Computed values

formula, symmetry, case, theory, remark, result
Cd6S2SeTe3, Cm, +1% biaxial strain in the (001) plane, AM05, -, "hole mass (harmonic mean over directions) 0.172 m_e; energy relative to the unstrained cell 0.999 meV/atom; mean in-plane stress, positive in tension 0.524 GPa"
BaH₅RhSr, Imm2, uniaxially strained by -1.2% along [100], DFT (PBEsol), doubtful, hole mass (harmonic mean over directions) 1.198 m_e
beta-cristobalite O₂Si, I-42d, under +2.25% shear between [100] and [001], SG4, doubtful, hole mass (harmonic mean over directions) 2.743 m_e
C₉H₈ClNO₃, P-1, external pressure of 6 GPa, DFT-LDA, doubtful, hole mass (harmonic mean over directions) 3.837 m_e
CdMg₂MnSeTe₃, Pm, -, HSE06 hybrid DFT, not the ground state, hole mass (harmonic mean over directions) 0.451 m_e; largest spin moment on one atom 4.514 μB
α-PbO2-type SnO2, Pbcn, -4.5% biaxial strain in the (100) plane, r2SCAN meta-GGA, -, "hole mass (harmonic mean over directions) 1.402 m_e; median energy of the optical transitions 10.10 eV; mean in-plane stress, positive in tension -12.17 GPa"
BiO₉ScSn₂Sr₂, Cmmm, -, r2SCAN meta-GGA, -, hole mass (harmonic mean over directions) 1.382 m_e; median energy of the optical transitions 7.097 eV
Ag₂Cs₂Se₄Zr, C2, -, r2SCAN meta-GGA, doubtful, hole mass (harmonic mean over directions) 1.876 m_e